According to TASK, V_O defect in the interface region of SiO₂ on Si(001) (within a-SiO₂, 0.6 Å beyond interface 2, first shell of 2 Si) (remark: one site in one model; shallow levels aren't counted) has a charge state stable for all Fermi levels in the Si band gap of 0.00 e.